DFT results

[GGA-PBEsol] Co4FeCrGe2 in R-3m, -2% biaxial strain in the (0001) plane: out-of-plane strain normal to (0001) = 1.368 %
[DFT-LDA] ordered HfRuAs0.5P0.5 in P-6, +2% biaxial strain in the (0001) plane: out-of-plane strain normal to (0001) = -2.006 %
[r²SCAN] Hg6S2Se3Te in P3m1, -1% biaxial strain in the (0001) plane: out-of-plane strain normal to (0001) = 0.878 %
[GGA-PBEsol] ordered Al0.5Ga1.5NP in P3m1, +1.6% biaxial strain in the (0001) plane: out-of-plane strain normal to (0001) = -0.778 %
[GGA-PBE] Na3ClI2 in P-3m1, -1.5% biaxial strain in the (0001) plane: out-of-plane strain normal to (0001) = 1.280 %
[GGA-PBEsol] A-type lanthanum oxide, -1.5% biaxial strain in the (0001) plane: out-of-plane strain normal to (0001) = 1.930 %
[GGA-PBE] GaCu2ScO4 in P-3m1, -3% biaxial strain in the (0001) plane: out-of-plane strain normal to (0001) = 1.430 %
[GGA-PBEsol] Au3RbSe2 in P-3m1, +1.2% biaxial strain in the (0001) plane: out-of-plane strain normal to (0001) = -1.957 %
[GGA-PBEsol] CrTi2Hf2C5 in R-3m, +2% biaxial strain in the (0001) plane: out-of-plane strain normal to (0001) = -1.208 %
[r²SCAN] Mg2ZnO3 in P-6m2, -0.5% biaxial strain in the (0001) plane: out-of-plane strain normal to (0001) = 0.431 %
[r²SCAN] Co6MoTi in P-6m2, +2.4% biaxial strain in the (0001) plane: out-of-plane strain normal to (0001) = -1.355 %
[GGA-PBEsol] LaYAl2O6 in R32, -1.2% biaxial strain in the (0001) plane: out-of-plane strain normal to (0001) = 0.621 %
[GGA-PBEsol] HgGeO3 in R32, -2% biaxial strain in the (0001) plane: out-of-plane strain normal to (0001) = 1.801 %
[GGA-PBE] ordered Hf1.5Zr0.5NbN3 in P3m1, -1% biaxial strain in the (0001) plane: out-of-plane strain normal to (0001) = 0.904 %
[GGA-PBE] ordered CdSe0.5Te0.5 in R3m, +1% biaxial strain in the (0001) plane: out-of-plane strain normal to (0001) = -0.783 %
[GGA-PBEsol] rhombohedral yttrium oxyfluoride in R-3m, -1.2% biaxial strain in the (0001) plane: out-of-plane strain normal to (0001) = 1.198 %